DFT results

| Formula | Functional | Valence-band offset (MgSiN2 minus BiTaO4) [eV] | Conduction-band offset (MgSiN2 minus BiTaO4) [eV] |
|---|---|---|---|
| Pna21 MgSiN2(120) on Pnna BiTaO4(100), fit 2 | r2SCAN+rVV10 with HSE06 band edges | 1.30 | 2.67 |